Calculated properties

formula & system & method & normal kinetic energy of GeCl at 17.99 fs [eV] & normal kinetic energy of GeCl at 34.51 fs [eV] & normal kinetic energy of GeCl at 57.57 fs [eV] & normal kinetic energy of GeCl at 85.19 fs [eV] & normal kinetic energy of GeCl at 113.01 fs [eV] & normal kinetic energy of GeCl at 148.78 fs [eV] \\
\hline
Si0.5Ge0.5(100)-(2×1), with one Cl on each dimer atom & recoil ejection of GeCl from the surface, kick 25° from the outward normal at a random open azimuth to the group GeCl as a whole, which has 2 Ge-Ge and 1 Ge-Si bonds to the surface and whose Ge lies 2.05 Å below the highest atom, 1.22 nm² cell at 0 K, one trajectory after a recoil of 7.157 eV & r2SCAN molecular dynamics & 4.97 & 3.47 & 2.24 & 1.73 & 1.39 & 1.09 \\